- Ca2PCl (R-3m, #166): WC conduction-band effective mass 0.46 m_0
- SbPS4 (antimony thiophosphate) (I-4, #82): PBEsol conduction-band effective mass 1.29 m_0
- layered LiCoO2 (R-3m): PBE conduction-band effective mass 1.56 m_0
- Cs4H3F (Pm-3m, #221): WC conduction-band effective mass 0.43 m_0
- CsAu (Pm-3m), -2.4% biaxial strain in the (110) plane: RPBE+D3 (remark: doubtful) conduction-band effective mass 0.30 m_0
- Li3P (lithium phosphide) (Fm-3m, #225): rSCAN conduction-band effective mass 0.43 m_0
- NaNbN2 (R-3m, #166): r²SCAN conduction-band effective mass 0.63 m_0
- AgScO2 (P6_3/mmc, #194): PBEsol conduction-band effective mass 0.58 m_0